DFT results

ordered Sn0.5Ge0.5Se0.5Te0.5 [R3m], biaxially strained by -3% in the (0001) plane; PBEsol; strain perpendicular to the (0001) plane: 3.318 %
Ge2N2O [Cmc2_1], biaxially strained by -1.2% in the (100) plane; MACE-MPA-0 (machine-learned potential); elastic strain energy: 2.417 meV/atom; average in-plane normal stress (+ tensile, − compressive): -2.323 GPa
Al2Cu5Pt [R-3m]; PET-OMAD-S (machine-learned potential) (remark: without LO-TO splitting); ω_max(Γ): 290 cm-1
HfSiC2 [P3m1]; r2SCAN; electron effective mass: 0.62 m₀
BiPd [Cmc21], -0.5% biaxial strain in the (001) plane; PBE; DOS within ~0.4 eV of EF: 0.469 states/eV per atom; average in-plane normal stress (+ tensile, − compressive): -0.513 GPa
MoV3Ti2N6 [P3m1], 10 GPa; PBE; DOS within ~0.4 eV of EF: 0.660 states/eV per atom
Pt2Ge [P6_3/mmc], 6 GPa; PBEsol; DOS within ~0.2 eV of EF: 0.598 states/eV per atom
NiPdPt2Si4 [Pm]; LDA; formation energy from the elements: -0.7 eV/atom
HfZr3O8 [C2/m]; SevenNet-l3i5 (machine-learned potential); lowest optical-branch frequency at the BZ center (negative for an imaginary mode): 93.12 cm-1
LuFe2O4 [R-3m], spins ferromagnetic; HSEsol; maximum local spin moment: 3.721 μ_B
W2S3Se [Pmc21]; HSE06; computed lowest direct band-gap energy E_dir: 1.883 eV
rock-salt AgCl [Fm-3m], +1% biaxial strain in the (001) plane, other dimensions held; PBEsol+D3(BJ); electron effective mass: 0.25 m₀; vs lab value: unstrained AgCl (Fm-3m): electron mass = 0.43 m_e
Pb6SSe2Te3 [C2/m], biaxially strained by +2.4% in the (001) plane; PBEsol; a: 7.826 Å; lattice parameter b: 13.55 Å; lattice constant c: 7.476 Å; volumetric mass density: 8.116 g cm⁻³; mean nearest-neighbor separation: 3.077 Å; shortest Se–neighbor distance in the first coordination shell: 3.082 Å
FeCoB [Ima2]; PET-OMat-S (machine-learned potential); formation energy from the elements: -0.3 eV/atom
CrAgS2 [R3m], biaxially strained by -1% in the (0001) plane; PET-OMat-S (machine-learned potential) (remark: without LO-TO splitting); ω_max(Γ): 369 cm-1
ordered AlSb0.25As0.75 [P-43m], lattice parameters set to Ga4SbAs3 values; PBE; Poisson's ratio (Hill): 0.245; vL (polycrystal): 5.369 km/s; speed of sound (shear waves, polycrystal): 3.122 km/s; Debye temperature from elastic constants: 350.7 K